First-principles data

Task: estimate the PET-OMat-S (machine-learned potential) result for the (100) surface of CoSn2 (I4/mcm) (9.4 Å film).
Answer: E_surf 0.69 J/m2

Task: estimate the DFT-PBEsol result for the PbSnS2 (100) surface (Pmmn) (film thickness 4.1 Å).
Answer: E_surf 0.21 J/m2

Q: What does DFT (LDA) give for the (010) surface of Y5HfP6 (C2/m) (11.7 Å film) (remark: doubtful: it includes the strain energy of another functional's geometry)?
A: The E_surf is 1.68 J/m2.

Q: What does DFT-r2SCAN give for the AgInSe2 (11-20) surface (R-3m) (film thickness 7.9 Å)?
A: The E_surf is 0.36 J/m2.